Calculated properties

Formula & Case & Theory & Remark & Log10 of the net rate per site in s⁻¹, ignoring competing reactions (150 °C) & Log10 of the net rate per site in s⁻¹, ignoring competing reactions (250 °C) & Log10 of the net rate per site in s⁻¹, ignoring competing reactions (350 °C) & Log10 of the net rate per site in s⁻¹, ignoring competing reactions (450 °C) \\
\hline
amorphous SiO2 with 4.1 OH/nm² & reaction O-H* + butanal → O-(butanal·H)*, 1.45 nm² cell, gas at 10 Pa & transition-state theory on ωB97M-V//r2SCAN+rVV10 & r2SCAN+rVV10 missed its lab check on sticking probabilities; one patch of a glass that a learned potential made; the product can fall back, so it assumes a further step that takes 1 s; the slab has a lower form & -7.2 & -8.6 & -9.5 & -10.2 \\